DFT results

Formula; Case; Functional; Ge-F distance at the transition state (a bond that the reaction forms) [Å]; Ge-H distance at the transition state (a bond that the reaction forms) [Å]; Fluorine–hydrogen separation in the transition state for the bond that breaks [Å]; TS bond distance of the Ge–Ge bond cleaved in the reaction [Å]
Ge(100)-(2×1), with one H on each dimer atom; etch step (*Ge)2(*GeH)Ge(CH3) + HF(g) → (*Ge)2GeF(CH3) + *GeH2 (HF breaking the Ge-Ge dimer bond), 1.28 nm² cell; r²SCAN+rVV10; 2.32; 2.02; 1.01; 3.50